1. beta-silicon nitride, antisite N on the Si sublattice, charge 0, C1 symmetry, local vibrational mode: the highest of 3 found about its light atoms, mostly of atoms other than the defect's N, in a phonon gap: HSE06 at r²SCAN's lattice (remark: its lab check passed, but had no case like this; further local modes may be missing) harmonic wavenumber 834 cm-1
2. hexagonal B2LuRu3 (P6/mmm): DFT (r2SCAN) (remark: the lattice has imaginary phonons at 295 K in one or more functionals) lattice constant a 5.4421 Å, lattice constant c 3.0056 Å; vs measured: a = 5.454 Å (hexagonal CeCo3B2 type)
3. amorphous InGaZnO4 of low density (4.75 g/cm³), O atom (bonded to 1 In and 3 Zn; 3.18 Å from the defect) at interstitial H (charge -1; as a hydroxyl; nearest metals In at 2.5 Å, Zn at 2.6 Å, In at 2.8 Å, Zn at 2.8 Å and Zn at 2.8 Å): HSE06 on r²SCAN geometries (remark: such values missed their lab check; a learned potential made the glass; metals trap two of the electrons, and in HSE06 such forms are almost never as stable as charge +1; includes a lasting rearrangement of the glass; the sign means little, as η is near 1) quadrupole coupling C_Q of ¹⁷O -3.02 MHz
4. D03 AlCu3: r²SCAN with spin–orbit coupling (remark: not checked against measurements; the lattice has imaginary phonons at 295 K in one or more functionals) Fermi surface area summed over both spins 42.6 Å⁻², mean Fermi velocity 12.5 ×10⁵ m/s, density of states at the Fermi level 0.256 states/(eV atom)